DFT results

## monoclinic zirconium oxide, S-on-O substitution, Wyckoff 4e, neighbour shell 3 × Zr + 1 × O, d_avg = 2.21 Å
DFT-HSE06 results
remark: the host's gap may be too narrow
(4+/2+) thermodynamic transition level above the valence band edge: 1.62 eV
(4+/2+) thermodynamic transition level below the conduction band edge: 3.65 eV
(2+/0) thermodynamic transition level above the valence band edge: 2.19 eV
(2+/0) thermodynamic transition level below the conduction band edge: 3.08 eV